Simulation summary

Q: What does LDA give for HfZr2Cu (P4/mmm) (on the lattice of HfZr2Ag)?
A: The mean density of states in a window of roughly ±0.2 eV centred on E_F is 0.764 states/eV per atom and the average Fermi velocity is 2.700 10⁵ m/s.

Task: estimate the PBEsol+D3(BJ) result for CaLiSb (I4/mmm, #139).
Answer: mean density of states in a window of roughly ±0.2 eV centred on E_F 0.269 states/eV per atom